Simulation summary

| Formula | Symmetry | Functional | Remark | Mean electron effective mass [m_e] |
|---|---|---|---|---|
| wolframite-type MgMoO4 | P2/c | SCAN | - | 1.80 |
| Zn3Te2O | Cmc2_1, no. 36 | r2SCAN-L | - | 0.12 |
| In2Ga2S3Se | R3m | rVV10 | - | 0.10 |
| SnGe4Se2Te3 | Cm | r²SCAN | - | 0.25 |
| BaAg2SeTe | P3m1 | r²SCAN | - | 0.16 |
| Li3NbSeTe3 | R3m | r²SCAN | - | 0.85 |
| RbK3I4Br2Cl2 | P1, no. 1 | PBEsol | - | 0.70 |
| RbKNb2O6 | R3m | AM05 | - | 0.92 |
| Li3VS2Se2 | Cmm2 | r²SCAN | - | 2.19 |
| PbCdSe2 | R-3m, no. 166 | mTASK | - | 0.20 |
| Na2AcYTe2S2 | P2/m, no. 10 | rVV10 | doubtful | 0.45 |
| CdHfN2 | P3m1 | PBEsol | - | 0.21 |
| RbAgSi2 | P4/mmm, no. 123 | r2SCAN+D3(BJ) | - | 0.51 |
| SrAlGaTe4 | I222, no. 23 | r2SCAN+D3(BJ) | - | 0.26 |
| BaSrAg2Te2F2 | P4mm, no. 99 | r²SCAN | - | 0.27 |
| NaHClBr | Cm, no. 8 | r²SCAN | - | 0.41 |
| ordered Sr0.5Ca0.5O2 | C2, no. 5 | PBEsol | - | 1.15 |
| AlB2PAs2 | Imm2 | HSE06 | - | 0.34 |
| Ca3S2Te | P-3m1 | PBEsol+D3(BJ) | - | 0.36 |
| Ba2LuVO6 | Fm-3m, no. 225 | mBJ | - | 1.38 |
| Cs5HBr2F2 | C2/m, no. 12 | PBEsol | - | 0.70 |
| MnC2N2SeS | Cm, no. 8 | vdW-DF2 | not the ground state; doubtful | 1.67 |
| Rb3LuBr4Cl2 | P-1 | r2SCAN+D4 | - | 0.41 |
| YAlO2S | P4mm, no. 99 | r²SCAN | - | 0.49 |